| crystal | space group | system | theory | DOS within ~0.4 eV of EF [states/eV per atom] |
|---|---|---|---|---|
| MgIrLiZn | F222, no. 22 | - | TM | 0.319 |
| L12 Ni3Ge | Pm-3m | Sb substituting for Ni, 8.33% Sb | DFT-r2SCAN | 0.680 |